Q: What does r2SCAN-D4//PBE0-D3(BJ) give for the gas-phase reaction NbCl5(PMe3) → NbCl5 + PMe3 (remark: not checked against measurements)?
A: The enthalpy of bond dissociation at 298 K is 122.0 kJ mol⁻¹.

Task: estimate the PBE0-D3(BJ) result for the gas-phase reaction In(acac)3 → In(acac)2 + acac (acac: acetylacetonato) (remark: not checked against measurements).
Answer: enthalpy of bond dissociation at 298 K 357.3 kJ mol⁻¹ and entropy of reaction, ΔS_rxn (T = 298 K, P = 1 bar) 230 J/(mol K)

Q: What does ωB97M(2)//PBE0-D3(BJ) give for the gas-phase reaction GaMe(NH2)2 → Ga(NH2)2 + Me (remark: not checked against measurements; a structure keeps a stray imaginary mode)?
A: The enthalpy of bond dissociation at 298 K is 332.7 kJ mol⁻¹.

Task: estimate the PBE0-D3(BJ) result for the gas-phase reaction Al(nacnac)3 → Al(nacnac)2 + nacnac (nacnac: N,N'-dimethyl-2,4-pentanediiminato) (remark: not checked against measurements).
Answer: enthalpy of bond dissociation at 298 K 298.5 kJ mol⁻¹ and entropy of reaction, ΔS_rxn (T = 298 K, P = 1 bar) 279 J/(mol K)

Q: What does ωB97M-V//PBE0-D3(BJ) give for the gas-phase reaction AlH2(OtBu) → AlH(OtBu) + H (remark: not checked against measurements)?
A: The enthalpy of bond dissociation at 298 K is 359.8 kJ mol⁻¹, the Gibbs free energy change of the reaction at 298 K and 1 bar is 324 kJ mol⁻¹, the Gibbs free energy change of the reaction at 500 K and 1 bar is 300 kJ mol⁻¹ and the Gibbs free energy change of the reaction at 700 K and 1 bar is 275 kJ mol⁻¹.

Task: estimate the r2SCAN-D4//PBE0-D3(BJ) result for the gas-phase reaction PCl2 → PCl + Cl.
Answer: enthalpy of bond dissociation at 298 K 330.0 kJ mol⁻¹

Task: estimate the ωB97M-V//PBE0-D3(BJ) result for the gas-phase reaction YCl2(OtBu) → YCl2 + OtBu (remark: not checked against measurements).
Answer: enthalpy of bond dissociation at 298 K 501.9 kJ mol⁻¹, Gibbs free energy change of the reaction at 298 K and 1 bar 455 kJ mol⁻¹, Gibbs free energy change of the reaction at 500 K and 1 bar 419 kJ mol⁻¹ and Gibbs free energy change of the reaction at 700 K and 1 bar 384 kJ mol⁻¹

Q: What does ωB97M-V//PBE0-D3(BJ) give for the gas-phase reaction Be(NMe2)2 → Be(NMe2) + NMe2 (remark: not checked against measurements)?
A: The enthalpy of bond dissociation at 298 K is 435.5 kJ mol⁻¹, the Gibbs free energy change of the reaction at 298 K and 1 bar is 380 kJ mol⁻¹, the Gibbs free energy change of the reaction at 500 K and 1 bar is 340 kJ mol⁻¹ and the Gibbs free energy change of the reaction at 700 K and 1 bar is 301 kJ mol⁻¹.

Task: estimate the PBE0-D3(BJ) result for the gas-phase reaction Zn(Me-amd)2 → Zn(Me-amd) + Me-amd (Me-amd: N,N'-dimethylacetamidinato) (remark: not checked against measurements).
Answer: enthalpy of bond dissociation at 298 K 344.0 kJ mol⁻¹ and entropy of reaction, ΔS_rxn (T = 298 K, P = 1 bar) 191 J/(mol K)

Q: What does ωB97M(2)//PBE0-D3(BJ) give for the gas-phase reaction BMe2(SiMe3) → BMe2 + SiMe3 (remark: not checked against measurements)?
A: The enthalpy of bond dissociation at 298 K is 355.9 kJ mol⁻¹.

Task: estimate the PBE0-D3(BJ) result for the gas-phase reaction SiH3(NiPr2) → SiH2(NiPr2) + H.
Answer: enthalpy of bond dissociation at 298 K 350.3 kJ mol⁻¹ and entropy of reaction, ΔS_rxn (T = 298 K, P = 1 bar) 114 J/(mol K)

Q: What does ωB97M-V//PBE0-D3(BJ) give for the gas-phase reaction SiH3(OCH2CF3) → SiH3 + OCH2CF3 (remark: not checked against measurements)?
A: The enthalpy of bond dissociation at 298 K is 464.2 kJ mol⁻¹, the Gibbs free energy change of the reaction at 298 K and 1 bar is 415 kJ mol⁻¹, the Gibbs free energy change of the reaction at 500 K and 1 bar is 379 kJ mol⁻¹ and the Gibbs free energy change of the reaction at 700 K and 1 bar is 344 kJ mol⁻¹.

Task: estimate the ωB97M(2)//PBE0-D3(BJ) result for the gas-phase reaction Ga(EtCp) → Ga + EtCp (remark: not checked against measurements).
Answer: enthalpy of bond dissociation at 298 K 354.9 kJ mol⁻¹

Task: estimate the ωB97M-V//PBE0-D3(BJ) result for the gas-phase reaction CuCp(CNMe) → CuCp + CNMe (CNMe: methyl isocyanide) (remark: this method missed its lab check; unsure, as CCSD(T) disagrees).
Answer: enthalpy of bond dissociation at 298 K 194.9 kJ mol⁻¹, Gibbs free energy change of the reaction at 298 K and 1 bar 156 kJ mol⁻¹, Gibbs free energy change of the reaction at 500 K and 1 bar 127 kJ mol⁻¹ and Gibbs free energy change of the reaction at 700 K and 1 bar 98 kJ mol⁻¹

Q: What does ωB97M-V//PBE0-D3(BJ) give for the gas-phase reaction TiI(NMe2)3 → TiI(NMe2)2 + NMe2 (remark: not checked against measurements; unsure, as CCSD(T) disagrees)?
A: The enthalpy of bond dissociation at 298 K is 316.6 kJ mol⁻¹, the Gibbs free energy change of the reaction at 298 K and 1 bar is 253 kJ mol⁻¹, the Gibbs free energy change of the reaction at 500 K and 1 bar is 209 kJ mol⁻¹ and the Gibbs free energy change of the reaction at 700 K and 1 bar is 167 kJ mol⁻¹.

Q: What does r2SCAN-D4//PBE0-D3(BJ) give for the gas-phase reaction Ir(allyl)(cod) → Ir(cod) + allyl (cod: 1,5-cyclooctadiene) (remark: not checked against measurements)?
A: The enthalpy of bond dissociation at 298 K is 364.4 kJ mol⁻¹.